Relaxed structures from a DFT study of these cases:
- an O vacancy with added S near the interface of amorphous HfO2 on amorphous InGaZn4O7
- an O vacancy near the interface of amorphous HfO2 on amorphous InGaZn4O7

They can include metastable forms and reference structures, such as a clean host or a free molecule. Learned potentials proposed many of the starting structures, and made any amorphous part.

A periodic cell (Ga11Hf40In11O157Zn44), relaxed in r2SCAN:
263
Lattice="11 0 0 0 11 0 0 0 26.5684" pbc="T T T"
O 4.432 8.558 0.083
O 10.992 7.11 0.501
O 2.969 6.453 0.619
In 1.4 2.536 0.848
O 9.741 9.472 0.78
O 6.795 8.931 0.895
Zn 7.363 7.064 1.09
O 1.942 9.993 1.065
Zn 0.083 10.81 1.141
O 6.173 5.521 1.256
Zn 5.874 1.776 1.43
Zn 2.934 8.35 1.42
O 1.272 4.496 1.469
O 5.193 10.94 1.48
In 8.003 10.48 1.576
O 10.82 1.563 2.046
Zn 4.426 5.951 1.958
Zn 3.348 0.09 2.104
Zn 10.163 7.874 2.148
O 7.783 1.44 2.211
O 2.574 1.838 2.458
O 5.312 3.26 2.493
Zn 5.564 9.117 2.502
O 8.859 4.127 2.644
Zn 6.877 4.341 2.682
O 8.418 7.252 2.743
Ga 9.245 2.364 2.788
O 4.244 7.788 2.849
Zn 1.425 5.172 3.242
O 3.42 5.419 3.575
O 0.081 6.537 3.614
O 7.028 9.969 3.554
Zn 0.949 1.865 3.748
In 3.702 3.205 3.752
O 10.258 9.214 3.84
O 3.928 10.575 3.952
In 9.018 5.713 4.103
Zn 5.733 0.214 4.385
O 9.913 1.908 4.518
O 1.678 3.543 4.452
O 2.149 8.413 4.479
Zn 8.22 8.765 4.492
O 7.048 4.9 4.582
Ga 3.535 7.059 4.557
Ga 0.371 7.981 4.744
Zn 10.129 10.968 4.708
O 5.014 2.056 5.01
O 1.233 0.338 5.116
Ga 2.695 10.067 5.168
Zn 6.357 3.373 5.487
O 8.252 7.224 5.644
O 4.912 7.3 5.823
O 10.02 4.983 5.865
Zn 1.036 4.7 5.968
O 8.817 10.372 6.019
Zn 9.524 3.09 6.121
Zn 6.572 6.162 6.074
O 2.321 6.172 6.174
O 5.918 10.811 6.373
O 0.052 7.986 6.555
Ga 1.136 1.374 6.69
O 7.726 2.424 6.71
Zn 4.646 1.333 6.77
O 5.324 4.509 6.849
Ga 7.615 0.502 6.867
Zn 5.229 8.971 6.883
O 3.194 9.514 6.901
O 0.433 3.035 7.011
Zn 4.003 5.844 7.166
In 9.415 6.586 7.333
Zn 10.102 9.595 7.325
O 2.817 1.153 7.446
Zn 1.906 7.751 7.522
O 0.012 0.315 7.711
O 7.543 5.623 7.994
In 6.536 3.714 8.438
O 5.174 2.057 8.528
O 6.153 8.372 8.51
Ga 2.617 10.488 8.545
O 7.646 0.256 8.671
O 3.44 6.97 8.713
O 9.318 8.42 8.711
O 10.572 5.587 8.793
Zn 0.346 3.822 8.852
O 1.418 9.114 8.92
Zn 3.287 2.354 9.147
Ga 0.116 0.907 9.466
Zn 5.705 0.546 9.623
O 2.177 3.893 9.624
In 6.638 6.528 9.683
O 4.103 10.338 9.721
O 10.217 2.469 9.825
Zn 4.496 8.416 9.782
In 7.665 9.383 9.822
O 1.908 0.841 9.864
O 5.23 4.956 10.06
Zn 8.324 1.423 10.221
In 3.193 5.689 10.348
In 10.816 8.922 10.268
O 7.301 3.133 10.472
Ga 10.156 5.955 10.527
O 10.008 10.872 10.452
O 6.983 0.09 11.043
O 8.314 6.109 10.969
O 3.965 2.135 11.127
O 0.467 7.128 11.113
O 6.206 8.14 11.069
Zn 5.493 3.366 11.349
O 8.968 8.809 11.497
Zn 2.298 3.152 11.562
O 3.69 7.49 11.597
In 3.153 0.22 11.674
Zn 8.318 4.278 11.726
O 10.371 4.534 11.709
Zn 10.438 2.585 11.821
O 1.496 9.966 12.112
O 2.324 5.005 12.195
Zn 1.937 8.073 12.161
Zn 9.301 10.528 12.336
Zn 8.112 7.466 12.594
O 9.114 1.444 12.695
O 1.077 2.158 12.7
Ga 5.116 8.178 12.667
O 4.632 10.034 12.711
Zn 6.432 10.808 12.848
Zn 0.5 5.516 13.049
O 5.097 4.016 13.164
O 6.347 6.95 13.531
O 6.351 1.617 13.649
O 8.14 3.979 13.674
Zn 3.523 5.175 13.665
O 3.246 1.172 13.834
O 9.565 6.502 13.753
O 1.421 7.216 13.831
Zn 0.917 10.707 13.828
O 7.331 9.4 13.898
Ga 8.078 2.143 14.049
O 10.119 9.85 14.035
Zn 6.437 5.007 14.068
Zn 10.636 7.995 14.349
Hf 4.715 2.345 14.604
O 10.986 4.115 14.601
Hf 1.339 2.576 14.667
O 4.525 8.409 14.738
Zn 4.03 10.445 14.674
O 3.038 3.599 14.767
O 2.174 9.86 15.11
Hf 9.318 5.134 15.268
O 3.394 5.991 15.443
Hf 8.559 10.029 15.426
O 0.647 0.925 15.514
Hf 2.591 7.841 15.46
Hf 6.485 7.756 15.535
O 8.426 1.114 15.61
O 7.256 5.786 15.689
O 8.59 7.98 15.922
O 4.931 0.804 15.997
O 5.32 3.822 15.993
O 0.6 8.034 16.174
O 8.35 3.641 16.295
O 6.701 9.652 16.463
O 1.538 3.509 16.775
O 9.951 9.892 16.85
Hf 3.503 4.537 16.86
Hf 1.052 10.286 16.9
O 2.699 2.576 16.982
O 9.9 5.808 17.084
O 5.439 6.963 17.107
O 2.833 8.671 17.319
Hf 6.727 4.657 17.428
Hf 8.886 2.064 17.46
Hf 10.095 7.806 17.48
Hf 5.893 0.088 17.581
O 2.035 0.459 18.065
O 10.475 0.873 18.153
O 2.918 6.01 18.223
O 10.295 3.347 18.322
O 7.781 0.45 18.376
O 4.925 4.29 18.421
Hf 4.145 7.673 18.44
Hf 1.099 2.162 18.497
O 7.379 2.981 18.466
O 7.764 5.848 18.749
O 0.286 9.226 18.709
O 4.926 9.773 18.723
O 8.677 8.569 18.799
O 5.209 1.478 19.139
Hf 9.628 5.067 19.238
O 0.232 6.63 19.22
O 2.335 3.682 19.322
Hf 9.504 10.44 19.366
O 5.653 7.328 19.86
Hf 4.237 3.205 20.028
Hf 1.853 5.541 20.049
Hf 7.688 7.606 20.251
Hf 7.265 2.031 20.386
O 2.903 7.501 20.357
Hf 1.188 8.757 20.45
O 2.498 10.288 20.356
Hf 4.439 10.887 20.39
O 9.08 1.139 20.514
O 0.793 1.871 20.483
O 8.676 3.695 20.573
O 0.034 4.57 20.755
O 9.032 6.355 20.944
O 10.921 10.325 20.948
O 5.916 3.426 21.087
O 8.455 9.469 21.134
O 6.308 0.372 21.204
O 3.488 1.547 21.174
O 3.625 4.961 21.15
Hf 10.171 2.647 21.466
Hf 4.774 7.338 21.694
Hf 1.707 0.578 21.843
O 4.744 9.422 21.791
O 10.927 7.9 22.008
O 6.771 7.985 22.136
O 1.463 5.935 22.266
Hf 10.258 5.8 22.467
O 1.761 9.499 22.549
O 7.764 2.369 22.584
O 5.846 5.859 22.612
Hf 9.925 9.8 22.727
Hf 6.605 10.024 22.683
O 10.891 1.072 22.835
O 1.874 3.134 22.969
Hf 6.623 4.034 22.96
Hf 3.01 4.653 23.11
O 10.376 3.813 23.157
O 3.563 7.189 23.314
O 8.353 5.425 23.447
Hf 1.52 7.725 23.445
O 8.338 10.829 23.458
O 4.695 3.48 23.614
O 8.872 8.26 23.76
O 2.281 0.755 23.869
O 5.772 0.499 24.097
Hf 7.175 7.045 24.077
Hf 0.589 2.327 24.447
O 10.973 6.635 24.453
O 6.062 8.816 24.454
O 0.017 9.516 24.546
Hf 7.775 1.429 24.601
Hf 4.08 1.859 24.798
O 7.271 3.512 24.923
Zn 9.232 4.043 24.876
O 2.52 5.565 24.864
O 9.583 1.994 25.005
O 5.656 6.051 25.199
O 2.235 8.361 25.23
Hf 3.956 7.081 25.435
Hf 1.934 10.373 25.399
O 2.446 2.765 25.597
Hf 9.893 8.086 25.601
O 0.066 3.995 25.72
O 3.793 0.035 25.775
O 8.233 6.996 25.886
Hf 5.632 10.107 26.038
O 0.745 0.864 26.102
O 7.356 0.274 26.226
Zn 5.973 4.341 26.232
O 5.215 2.514 26.269
Hf 1.117 5.612 26.377
